DFT results

charge-compensated Al-doped tetragonal HfO2 (P42/nmc) with Al on 12.5% of cation sites and vacancies on 3.12% of O sites, epitaxially strained to the (111) plane of the polar phase at 0% biaxial strain, in its own lowest-energy orientation, single Hf28Al4O62 SQS; r2SCAN+rVV10 (remark: the tetragonal cell is distorted, and is tetragonal only on average); cell volume per cation 32.94 Å^3; average biaxial film stress σf (compressive negative) 1.0 GPa
the gas-phase dissociative electron attachment e⁻ + ScH(NHMe)2 → ScH(NHMe) + NHMe⁻; r2SCAN-D4//ωB97X-D3(BJ) (remark: not checked against measurements); thermochemical threshold Eth(0 K) 3.67 eV